Simulation summary

## SrMgPdZn in R3m, K substituting for Sr, 1 in 13
r2SCAN meta-GGA results
density of states within about 0.4 eV of the Fermi level: 0.468 states/eV per atom

## lanthanum palladium silicide La2PdSi3 in No. 69, Y_La (next to 4 Pd and 8 Si), 1 of 8 replaced
rev-vdW-DF2 results
substitution energy: 0.1 eV

## LiP in P21/c
HLE17 results
computed smallest direct gap: 1.552 eV

## NbW4Mo intermetallic in No. 12, (100) facet, d_slab = 11.7 Å
DFT (PBEsol) results
surface energy: 3.7 J/m2

## molybdenum vanadium oxide Mo2VO6 in No. 136, neutral Mo_V, supercell size: 36 atoms
GAM results
density of states within about 0.4 eV of the Fermi level: 0.471 states/eV per atom
spin polarisation near the Fermi level: 17.88 %
net spin moment of the cell: 6.195 μB
largest spin moment on one atom: 1.490 μB

## Ag6GeSO8 in No. 141, Au_Ag (5-fold site), 1 of 12 replaced
r2SCAN0 results
computed gap between filled and empty levels: 2.084 eV

## RhCo3Pt2 intermetallic in No. 164, (10-10) facet, d_slab = 9.2 Å
SOGGA results
work function: 5.0 eV

## silver palladium gold oxide AgPd2AuO4 in No. 10, neutral V_Pd (4-fold site), supercell size: 24 atoms
OFR2 results
computed gap between filled and empty levels: 0.000 eV

## W3MoO8 in Cm
HSE06 hybrid DFT results
density of states within about 0.4 eV of the Fermi level: 0.115 states/eV per atom

## Sr4Zn3Ga in Pmm2
r2SCAN meta-GGA results
lattice constant a: 4.571 Å
lattice constant b: 4.882 Å
lattice constant c: 11.19 Å

## tantalum molybdenum tungsten oxide Ta4MoWO12 in No. 12
r2SCAN meta-GGA results
remark: doubtful
net magnetic moment: 0.2 μB/atom

## yttrium platinum phosphide Y2Pt6P in No. 166, (0001) facet, d_slab = 11.3 Å
r2SCAN+SOC results
remark: doubtful: it includes the strain energy of another functional's geometry
surface energy: 1.1 J/m2

## PtSeTe in No. 11
PET-OMAD-S (machine-learned potential) results
volume: 22 Å³/atom

## MgCdZn2Se4 in P3m1, neutral Zn interstitial, 32-atom cell
DD-r2SCANH results
computed widest gap near the Fermi level: 1.230 eV
computed gap between filled and empty levels: 1.230 eV

## MgNi5AsP in No. 15
PET-OMat-S (machine-learned potential) results
volume: 13 Å³/atom

## RuFeP2 in Pmc21
DFT (PBEsol) results
density of states within about 0.4 eV of the Fermi level: 0.483 states/eV per atom
spin polarisation near the Fermi level: -10.60 %
largest spin moment on one atom: 0.166 μB

## RuCo2Cu4Au2 intermetallic in No. 71
DFT (PBEsol) results
net magnetic moment: 0.5 μB/atom

## Ge4SSe3, Te_Se (site 1 of 2) in a sheet, 16.7% Te-doped
HLE17 results
electron affinity: 4.1 eV

## V5Mo intermetallic in No. 65, (100) facet, d_slab = 8.5 Å
r2SCAN-L results
remark: doubtful: it includes the strain energy of another functional's geometry
surface energy: 2.5 J/m2

## nickel bismuth fluoride NiBi2F8 in No. 12, 2D form, 1-layer-thick film
HSE06 hybrid DFT results
remark: not the ground state
ionization energy: 9.2 eV

## Ag2CdSiS4 in No. 121
r2SCAN+SOC results
mean electron effective mass: 0.21 m_e

## Ta2Ni4AlGe5 in I4/mmm
r2SCAN meta-GGA results
volume: 14 Å³/atom

## V3Ru5 in Pbam, (100) surface, 10.4 Å film
vdW-DF-C09 results
remark: doubtful: it includes the strain energy of another functional's geometry
surface energy: 3.6 J/m2

## rubidium sodium bromide Rb2Na3Br5 in No. 12, neutral V_Rb, pure-element reservoirs, 30-atom supercell
PBEsol+D3(BJ) results
remark: doubtful: it includes the strain energy of another functional's geometry
formation energy: 5.4 eV